Crystal; Space group; Case; Functional; Result
alpha-BeCl2; -; biaxial ε∥ = -1%, (100) plane; MACE-MPA-0+D3(BJ) (machine-learned potential); lowest optical phonon frequency at Γ (imaginary shown as negative) 62.42 cm-1
MnCo3; R-3m, No. 166; -; PET-OMat-S (machine-learned potential); lowest optical phonon frequency at Γ (imaginary shown as negative) 103.0 cm-1
TiSiN2O; Cc, No. 9; -; MACE-MPA-0 (machine-learned potential); lowest optical phonon frequency at Γ (imaginary shown as negative) 101.8 cm-1
BaSrZrTiO6; Pmm2, No. 25; -; SevenNet-l3i5 (machine-learned potential); lowest optical phonon frequency at Γ (imaginary shown as negative) 67.45 cm-1
Rb2PbSnIBr5; Pmmm; -; MACE-MPA-0 (machine-learned potential); lowest optical phonon frequency at Γ (imaginary shown as negative) -70.38 cm-1
ordered AlP0.4As0.6; I-4m2, No. 119; uniaxial strain ∥ [100]: -1%; PBEsol; "lowest optical phonon frequency at Γ (imaginary shown as negative) 73.43 cm-1; relative permittivity εr (electronic contribution, averaged over directions) 9.022; n∞ (orientational average) 3.004"
SnTe; -; sheet; SevenNet-l3i5 (machine-learned potential); lowest optical phonon frequency at Γ (imaginary shown as negative) 39.85 cm-1
InAlO3; P63/mmc, No. 194; biaxial ε∥ = +1%, (10-10) plane; PBE; lowest optical phonon frequency at Γ (imaginary shown as negative) 88.41 cm-1
AuInAl; F-43m, No. 216; -; PBE; lowest optical phonon frequency at Γ (imaginary shown as negative) 139.3 cm-1
YSc2AlN4; I4/mmm, No. 139; -; PET-OMAD-S (machine-learned potential); lowest optical phonon frequency at Γ (imaginary shown as negative) -222.0 cm-1
ZrTa2C3; P-3m1, No. 164; -; PET-OMAD-S (machine-learned potential); lowest optical phonon frequency at Γ (imaginary shown as negative) 110.1 cm-1
MoTi2Cr2N5; R3m, No. 160; -; SevenNet-l3i5 (machine-learned potential); lowest optical phonon frequency at Γ (imaginary shown as negative) -36.56 cm-1
Ag2Se; I4/mmm, No. 139; -; PBEsol; lowest optical phonon frequency at Γ (imaginary shown as negative) 70.63 cm-1
osbornite (TiN); -; uniaxial strain ∥ [111]: -0.75%; PBEsol; lowest optical phonon frequency at Γ (imaginary shown as negative) 538.9 cm-1
NbTe2; P63/mmc; -; LDA; lowest optical phonon frequency at Γ (imaginary shown as negative) 33.00 cm-1
CuCrS2; R3m, No. 160; -; r2SCAN; lowest optical phonon frequency at Γ (imaginary shown as negative) 79.51 cm-1
CoAl; P213, No. 198; -; MACE-MPA-0 (machine-learned potential); lowest optical phonon frequency at Γ (imaginary shown as negative) 134.1 cm-1
BiTeCl; P63mc, No. 186; -; PBE+D3(BJ); lowest optical phonon frequency at Γ (imaginary shown as negative) 21.36 cm-1
ordered Sn0.5Ge0.5; P63mc, No. 186; biaxial ε∥ = +2.4%, (11-20) plane; PET-OMAD-S (machine-learned potential); lowest optical phonon frequency at Γ (imaginary shown as negative) 36.28 cm-1
ZrPtS4; -; sheet, uniaxial strain of -1% in the sheet plane, transverse to the shortest primitive vector; GFN1-xTB (tight binding); lowest optical phonon frequency at Γ (imaginary shown as negative) -32.17 cm-1
TaMn2B6; P6/mmm; -; MACE-MPA-0 (machine-learned potential); lowest optical phonon frequency at Γ (imaginary shown as negative) 106.1 cm-1
La2TiRuO6; P4/mmm; -; SevenNet-l3i5 (machine-learned potential); lowest optical phonon frequency at Γ (imaginary shown as negative) -138.1 cm-1
ordered Sn0.5Si0.5O2; P21, No. 4; -; MACE-MPA-0 (machine-learned potential); lowest optical phonon frequency at Γ (imaginary shown as negative) 82.37 cm-1
LiBiPCl; Pmn21, No. 31; -; PBEsol; lowest optical phonon frequency at Γ (imaginary shown as negative) 46.60 cm-1
Nb2C; R-3m, No. 166; -; PBEsol; lowest optical phonon frequency at Γ (imaginary shown as negative) 186.9 cm-1
AgBi2; Cmcm, No. 63; -; PET-OMat-S (machine-learned potential); lowest optical phonon frequency at Γ (imaginary shown as negative) 34.45 cm-1
CoPdNi2; I4/mmm; -; EAM (force field); lowest optical phonon frequency at Γ (imaginary shown as negative) 156.8 cm-1
ordered AlP0.5As0.5; P3m1, No. 156; -; PBEsol; "lowest optical phonon frequency at Γ (imaginary shown as negative) 48.50 cm-1; relative permittivity εr (electronic contribution, averaged over directions) 8.900; n∞ (orientational average) 2.983; linear birefringence (e-ray index minus o-ray index) -0.002"
ZrVSi2; Pmmm, No. 47; -; PET-OMAD-S (machine-learned potential); lowest optical phonon frequency at Γ (imaginary shown as negative) -74.04 cm-1
CdHgSTe; P3m1, No. 156; biaxial ε∥ = +2%, (0001) plane; PW91; lowest optical phonon frequency at Γ (imaginary shown as negative) 23.17 cm-1
HfSSe; C2/m, No. 12; -; rev-vdW-DF2; lowest optical phonon frequency at Γ (imaginary shown as negative) 58.19 cm-1
FeS; -; sheet; MACE-MPA-0 (machine-learned potential); lowest optical phonon frequency at Γ (imaginary shown as negative) 212.2 cm-1